First-principles data

intermetallic HoPdGa (Pnma)
functional: r2SCAN
V/N: 19.2 Å3/atom

intermetallic TaMnPt₆ (P4/mmm)
functional: r2SCAN
V/N: 15.3 Å3/atom

intermetallic SrGa₃ (P6₃/mmc)
functional: r2SCAN
V/N: 23.2 Å3/atom

intermetallic NiSn₂ (Fm3̄m)
functional: r2SCAN
V/N: 20.1 Å3/atom

intermetallic Sr₈CuAu₂ (C2/m)
functional: r2SCAN
V/N: 42.6 Å3/atom

Ra2As6O11 (P1)
functional: r2SCAN
V/N: 17.6 Å3/atom

intermetallic Ca₆AgGa (I4/mmm)
functional: r2SCAN
V/N: 33.5 Å3/atom

tantalum zinc gallium carbide Ta₄ZnGaC₂ (P6̄m2)
functional: r2SCAN
V/N: 14.2 Å3/atom

cesium chromium uranium selenide Cs₂Cr₂USe₆ (C2/m)
functional: r2SCAN+rVV10
V/N: 29.5 Å3/atom

rubidium lanthanum manganese sulfide RbLaMnS₃ (Cmcm)
functional: r2SCAN+rVV10
V/N: 28.1 Å3/atom

LiO₁₂P₄Sb (C2/c)
functional: r2SCAN
V/N: 12.6 Å3/atom

intermetallic CaAuZnGa₂ (Imm2)
functional: r2SCAN
V/N: 19.6 Å3/atom

actinium gold iodide Ac₄AuI₅ (C2/m)
functional: r2SCAN+rVV10
V/N: 42.4 Å3/atom

Sc3RuPt2 (P-3m1)
functional: r2SCAN
V/N: 17.1 Å3/atom

BiCa₂O₆Sb (R3)
functional: r2SCAN
V/N: 14.2 Å3/atom

Mg2Pd9Cu (P4/mmm)
functional: r2SCAN
V/N: 14.8 Å3/atom